At the r2SCAN+rVV10 level, the ligand transfer F* + WCl6 → Cl* + WFCl5, which hands Cl to a top Hf atom (originally bonded to 6 F) on HfF4(100) (1.52 nm² cell) shows a Cl-Hf distance of the newly formed bond in the product of 2.30 Å.